Computed values

DD-RSH-CAM with spin-orbit coupling run on Ca3Ga2P4 (C2/c) finished: calculated E_gap = 1.80 eV